| crystal | space group | system | theory | energy of formation [eV/atom] |
|---|---|---|---|---|
| triclinic Sr₁₆Bi₇PdSc₇HfO₄₈ | P-1, no. 2 | - | r2SCANh | -2.66 |
| tetragonal CuInSi₂P₄ | I-4, no. 82 | - | r2SCAN | -0.30 |
| orthorhombic MnGeO₄ | Cmmm, no. 65 | - | r2SCAN | -1.91 |
| Rh2CoAl | Fm-3m | - | r2SCAN | -0.55 |
| trigonal BaCa₂Te₃ | P-3m1, no. 164 | - | r2SCAN+rVV10 | -1.96 |
| orthorhombic LiHf₄Ta₁₄Re₁₆Bi₄ | Amm2, no. 38 | - | r2SCAN | -0.43 |
| Be5Se7 | Cm | no spin | r2SCAN+rVV10 | -0.68 |
| trigonal Dy₄O₅Se | P-3m1, no. 164 | - | r2SCAN | -3.65 |
| triclinic Cs₂K₂Ge₃Ta₂SiO₁₅ | P1, no. 1 | - | r2SCAN | -2.42 |
| monoclinic Pb₂LuTaO₆ | P2₁/c, no. 14 | - | r2SCAN+rVV10 | -2.65 |
| HfZrO4 | P-1 | - | r2SCAN+rVV10 | -3.86 |
| tetragonal Mg₅RhPd₅Pb | I-4m2, no. 119 | - | r2SCAN | -0.60 |